First-principles data

Calculations on the reaction Ge-Ge + HCl → Ge-Cl + H-Ge of one molecule with one Ge-Ge bond in GeSe in non-crystalline form (at one 2.59 Å bond picked for a low product, with the attacked Ge bonded to 2 Se and 1 Ge, and the leaving Ge to 3 Se and 1 Ge at angles of 107°, 116° and 122° to the bond, in the product) with r2SCAN+rVV10 (remark: a learned potential made the glass; the molecule splits at another bond first) yield a distance from the attacked Ge to the leaving Ge of 4.13 Å, a distance from the attacked Ge to the molecule's Cl of 2.25 Å, a distance from the molecule's Cl to the transferred H of 4.90 Å and a distance from the leaving Ge to the transferred H of 1.54 Å.